HSE06 on r2SCAN+rVV10 geometries gives a free-standing ZrO₂ slab (parent phase: polar orthorhombic Pca21, orientation: (001), cation layers: 6) (1×2 slab, polar c axis, OH⁻ and H⁺ adsorbed on the positive and negative faces respectively, 1 of each per 53 Å² cell) (remark: not checked against measurements; includes the effect of the field from its faces' net charge; rough, as the bare film leaves this phase) an E_ads per charge pair put on the faces of the bare film by taking up H₂O (negative if favourable) of -0.796 eV. r2SCAN on r2SCAN+rVV10 geometries gives a free-standing (001) film of 6 cation layers cut from polar orthorhombic (Pca21) HfO2 (polar axis c, with 1 × (F⁻ added on the positive face and H⁺ added on the negative face) per 26 Å² cell) (remark: not checked against measurements; rough, as the bare film leaves this phase) an E_ads per charge pair put on the faces of the bare film by taking up HF (negative if favourable) of -0.948 eV. PBEsol on r2SCAN+rVV10 geometries predicts that a freestanding (112)-oriented tetragonal Hf₀.₅Zr₀.₅O₂ (P42/nmc) thin film with a thickness of 8 cation layers (1 H₂O adsorbed on each side of the slab per 37 Å² cell, Hf and Zr on alternating planes, indexed to a 3.6 × 3.6 × 5.2 Å bulk cell) (remark: the same calculation in r2SCAN+rVV10 missed its lab check; it may have no barrier to the lower form; rough, as the bare film leaves this phase; only metastable) has an average adsorption energy E_ads per H₂O molecule, referenced to the clean slab (negative if favourable) of -1.828 eV.